We ran DFT (r2SCAN) on the N$_\text{O}$–Ti$_\text{Hf}$ complex in ferroelectric orthorhombic HfO$_2$ (charge +1, at a 3-fold site of O, C1 symmetry, atom: the defect's N, with 1 O, 1 Ti and 2 Hf as neighbours) and found that its on-site force constant (stiffest axis, with all other atoms held) is 23.6 eV/Å², its on-site force constant (middle axis, with all other atoms held) is 15.2 eV/Å² and its on-site force constant (softest axis, with all other atoms held) is 9.48 eV/Å².

We ran DFT (r2SCAN) on the Vac$_\text{W}$–H$_\text{i}$ complex in tungstenite (WS$_2$) (P6$_3$/mmc) (2H polytype, at the measured lattice, charge -1, Cs symmetry, atom: the defect's H, with 1 S as neighbours) (remark: the ground state's spin is unsure) and found that its on-site force constant (stiffest axis, with all other atoms held) is 23.7 eV/Å², its on-site force constant (middle axis, with all other atoms held) is 1.80 eV/Å², its on-site force constant (softest axis, with all other atoms held) is 1.68 eV/Å² and its harmonic zero-point energy with H less that with D is 70 meV.

We ran DFT (r2SCAN) on the Hf$_\text{La}$–N$_\text{O}$ complex in A-type La$_2$O$_3$ (charge -2, at a 4-fold site of O, C1 but nearly Cs symmetry, atom: the defect's N, with 1 Hf, 3 La and 1 O as neighbours) and found that its on-site force constant (stiffest axis, with all other atoms held) is 21.5 eV/Å², its on-site force constant (middle axis, with all other atoms held) is 8.26 eV/Å² and its on-site force constant (softest axis, with all other atoms held) is 5.08 eV/Å².

We ran DFT (r2SCAN) on the B$_\text{Mg}$–Na$_\text{Mg}$ complex in cubic Mg1 O1 (Fm$\bar{3}$m) (charge -1, Cs symmetry, atom: the defect's Na, with 6 O and 1 B as neighbours) and found that its on-site force constant (stiffest axis, with all other atoms held) is 12.9 eV/Å², its on-site force constant (middle axis, with all other atoms held) is 10.6 eV/Å² and its on-site force constant (softest axis, with all other atoms held) is 8.62 eV/Å².

When the Si$_\text{As}$–Li$_\text{i}$ complex in zinc-blende GaAs (F$\bar{4}$3m) (charge 0, C3v symmetry, atom: the defect's Li, with 1 Si, 3 As and 6 Ga as neighbours) is calculated with DFT (r2SCAN), the on-site force constant (stiffest axis, with all other atoms held) is 3.66 eV/Å², the on-site force constant (middle axis, with all other atoms held) is 3.34 eV/Å² and the on-site force constant (softest axis, with all other atoms held) is 3.30 eV/Å².

When the Mg$_\text{In}$–Si$_\text{In}$ complex in bixbyite In$_2$O$_3$ (charge 0, C1 symmetry, atom: the defect's Si, with 4 O as neighbours) is calculated with DFT (r2SCAN) (remark: the structure may be metastable in r2SCAN; further local modes may be missing), the on-site force constant (stiffest axis, with all other atoms held) is 37.9 eV/Å², the on-site force constant (middle axis, with all other atoms held) is 30.4 eV/Å² and the on-site force constant (softest axis, with all other atoms held) is 28.1 eV/Å².

We ran DFT (r2SCAN) on the S$_\text{Si}$–C$_\text{i}$ complex in diamond cubic Si (charge +1, Cs symmetry, atom: the defect's S, with 1 C and 2 Si as neighbours) and found that its on-site force constant (stiffest axis, with all other atoms held) is 23.8 eV/Å², its on-site force constant (middle axis, with all other atoms held) is 12.0 eV/Å² and its on-site force constant (softest axis, with all other atoms held) is 4.03 eV/Å².

When the B$_\text{Si}$–B$_\text{Si}$ complex in 3C-SiC (F$\bar{4}$3m) (3C polytype, charge -1, Cs symmetry, atom: the defect's B with the shorter distance to its nearest C, with 3 C as neighbours) is calculated with DFT (r2SCAN), the on-site force constant (stiffest axis, with all other atoms held) is 20.9 eV/Å², the on-site force constant (middle axis, with all other atoms held) is 20.8 eV/Å² and the on-site force constant (softest axis, with all other atoms held) is 9.96 eV/Å².

We ran DFT (r2SCAN) on the Si$_\text{Ga}$–H$_\text{i}$ complex in zinc-blende GaP (F$\bar{4}$3m) (charge 0, C3v symmetry, atom: the defect's H, with 1 Si as neighbours) and found that its on-site force constant (stiffest axis, with all other atoms held) is 12.1 eV/Å², its on-site force constant (middle axis, with all other atoms held) is 3.35 eV/Å², its on-site force constant (softest axis, with all other atoms held) is 3.35 eV/Å² and its harmonic zero-point energy with H less that with D is 67 meV.

When C on N's site next to N on O's site in Si2N2O (Cmc21) (charge +2, C1 symmetry, atom: the defect's N, with 1 C and 2 Si as neighbours) is calculated with DFT (r2SCAN), the on-site force constant (stiffest axis, with all other atoms held) is 54.1 eV/Å², the on-site force constant (middle axis, with all other atoms held) is 24.4 eV/Å² and the on-site force constant (softest axis, with all other atoms held) is 8.56 eV/Å².

We ran DFT (r2SCAN) on N on O's site next to Sr on Zr's site in monoclinic ZrO2 (P21/c) (charge -1, at a 3-fold site of O, C1 symmetry, atom: the defect's N, with 1 O, 3 Zr and 1 Sr as neighbours) and found that its on-site force constant (stiffest axis, with all other atoms held) is 28.0 eV/Å², its on-site force constant (middle axis, with all other atoms held) is 16.3 eV/Å² and its on-site force constant (softest axis, with all other atoms held) is 5.75 eV/Å².